Calculated properties

Formula, Space group, System, Functional, Result
Ba13Sn8Si6As22, I-42m, "Sn monovacancy, optimal growth conditions for forming the defect", r2SCAN+rVV10 with HSE06 band edges, ΔH_f (E_F = E_VBM + E_g/2) 1.28 eV
Li5In4(10-11) slab, P-3m1, "top layer Li, then In, Li and In", r2SCAN meta-GGA, E_surf 0.8 J/m^2